Formula  Space group  System  Functional  Remark  Result
ordered NbAs$_{0.25}$P$_{0.75}$  #5  uniaxially strained by -1.2% along [010]  GGA-PBE  doubtful  electronic DOS in a window of about ±0.2 eV centered on the Fermi energy 0.120 states/eV per atom
KCuF$_{2}$  #123  -  r2SCAN+D3(BJ)  doubtful  electronic DOS in a window of about ±0.2 eV centered on the Fermi energy 0.098 states/eV per atom
ZrW  #65  -  GGA-PBE  -  electronic DOS in a window of about ±0.2 eV centered on the Fermi energy 1.246 states/eV per atom; average v$_{F}$ 5.014 10⁵ m/s; Voigt–Reuss–Hill shear modulus 47.75 GPa; Young's modulus (Voigt–Reuss–Hill average) 130.9 GPa; ν$_{H}$ 0.371; aggregate compressional wave velocity V$_{P}$ 4.361 km/s
MnFeCo$_{2}$Ni$_{4}$  #25  -  GGA-PBE  -  electronic DOS in a window of about ±0.2 eV centered on the Fermi energy 0.916 states/eV per atom; spin polarisation in the vicinity of the Fermi level -19.40 %; largest atomic spin magnetic moment 3.117 μB
Cu3Au-type PdCu$_{3}$  -  +2% biaxial (111) strain at constant perpendicular cell length  r2SCAN+SOC  -  electronic DOS in a window of about ±0.2 eV centered on the Fermi energy 0.346 states/eV per atom; average v$_{F}$ 6.828 10⁵ m/s; energy difference ΔE with respect to the unstrained lattice 11.34 meV/atom; direction-averaged in-plane stress σ$_{ip}$ (positive for tension) 6.862 GPa
orthorhombic HfNbW₂Mo₂  Imm2  -  WC  -  electronic DOS in a window of about ±0.2 eV centered on the Fermi energy 0.570 states/eV per atom
TiVGeSi$_{3}$  #5  uniaxially strained by -3.6% along [100]  DFT-LDA  -  electronic DOS in a window of about ±0.2 eV centered on the Fermi energy 0.386 states/eV per atom
Pt2PdNiSi4  Pm  at 5 GPa  GGA-PBE  -  electronic DOS in a window of about ±0.2 eV centered on the Fermi energy 0.287 states/eV per atom
TiReFeIr  #99  -  GGA-PBEsol  -  electronic DOS in a window of about ±0.2 eV centered on the Fermi energy 0.714 states/eV per atom; average v$_{F}$ 2.906 10⁵ m/s; spin polarisation in the vicinity of the Fermi level -25.58 %; largest atomic spin magnetic moment 1.581 μB
Pd$_{5}$PbGa  #160  -  GGA-PBEsol  -  electronic DOS in a window of about ±0.2 eV centered on the Fermi energy 0.514 states/eV per atom
Pd$_{2}$NiSi$_{6}$  #164  lattice fixed to that of Co$_{2}$NiSi$_{6}$  DFT-LDA  -  electronic DOS in a window of about ±0.2 eV centered on the Fermi energy 0.266 states/eV per atom
Fe$_{3}$IrPt$_{3}$Ni  #10  -  GGA-PBEsol  -  electronic DOS in a window of about ±0.2 eV centered on the Fermi energy 0.780 states/eV per atom; spin polarisation in the vicinity of the Fermi level -25.91 %; largest atomic spin magnetic moment 2.950 μB